First-principles data

Task: estimate the DFT (r2SCAN) result for orthorhombic Y2IrSi3 (Fmmm, No. 69).
Answer: states at Fermi level with spin-orbit coupling 0.28 per eV per atom and cohesive energy with spin-orbit coupling 5.75 eV/atom

Task: estimate the DFT (r2SCAN) result for tetragonal Sr2Ir3PdAs4 (P-4m2, No. 115).
Answer: volume 19.1 Å³/atom